DFT results

crystal; symmetry; case; functional; d_NN(B–Hf) at q = -2 [angstrom]; distance of the B atom from the lattice site, charge -2 [angstrom]; d_NN(B–Hf) at q = -3 [angstrom]; distance of the B atom from the lattice site, charge -3 [angstrom]
monoclinic HfO2; P21/c; B on O's site, on the 4e site with 3 Hf + 1 O neighbours at a mean 2.19 Å; r²SCAN; 2.15; 0.86; 2.15; 0.92